DFT results

## bare monoclinic HfO2 (-111) slab, band of the rock of CH3 bonded to N (mixed with the antisymmetric N-C stretch of CH3 bonded to N; the 3rd highest in wavenumber of 3 such; 5 modes per cell) at the reacting site after the step SiMe2(NMe2)2 → SiMe2(NMe2)* + NMe2*, lateral cell size 1.3 nm²
DFT-PBEsol results
remark: such values missed their lab check in r2SCAN+rVV10; the product may have lower forms
intensity-weighted centroid of the harmonic frequencies: 1085 cm⁻¹

## α-cristobalite SiO2(101) with 4.9 single silanols per nm², band of the rock of CH3 bonded to N (mixed with the antisymmetric N-C stretch of CH3 bonded to N; the 3rd highest in wavenumber of 3 such; 2 modes per cell) at the reacting site after the step Hf-O-H* + Hf(NMe2)4 → Hf-O-Hf(NMe2)3* + HNMe2 (earlier: HfCl4 binds at O-H and loses Cl as HCl, then H2O replaces the grafted group's Cl with OH, releasing HCl (three times)), 1.6 nm² cell
rev-vdW-DF2 results
remark: such values missed their lab check in r2SCAN+rVV10; the product may have lower forms
intensity-weighted centroid of the harmonic frequencies: 1037 cm⁻¹

## β-Si3N4(0001) covered with NH2 (6.0 nm⁻²) and NH (6.0 nm⁻²), band of the symmetric N-H stretch of NH2 bonded to Hf (the higher in wavenumber of 2 such; one mode per cell) at the reacting site after the step N-H* + N-Hf(NH2)3* → (N)2Hf(NH2)2* + NH3 (earlier: HfCl4 binds at N-H and loses Cl as HCl, then NH3 replaces the grafted group's Cl with NH2, releasing HCl (three times)), lateral cell size 1.5 nm²
rev-vdW-DF2 results
remark: such values missed their lab check in r2SCAN+rVV10; the product may have lower forms
wave number (harmonic): 3398 cm⁻¹

## bare silicon (001) surface with a 2×1 reconstruction, band of the rock of CH3 bonded to Ge (mixed with the scissor of GeH2 bonded to C and Si; the higher in wavenumber of 2 such; one mode per cell) at the reacting site after the step GeH3CH3(g) → GeH2CH3* + H* (at the two atoms of one dimer (bare Si and bare Si)), lateral cell size 2.4 nm²
r2SCAN+rVV10 results
remark: the product may have lower forms
wave number (harmonic): 872 cm⁻¹
harmonic vibrational frequency upon H-to-D isotopic substitution: 663 cm⁻¹